DFT results

r2SCAN+rVV10 gives the reaction HfCl4 → HfCl3* + Cl* at a full inhibitor layer of (dimethylamino)trimethylsilane (bound by SiMe3(NMe2) → SiC5H14N* + ½ H2; 1.8 per nm²) on clean Pt(111) (in-plane cell area 1.67 nm²) (remark: the inhibitors move aside, over an unknown barrier) a Bader charge of the reacting Pt atom at the transition state of 0.12 e, a Bader charge of the reacting Hf atom at the transition state of 2.28 e and a Bader charge of the reacting Cl atom at the transition state of -0.48 e.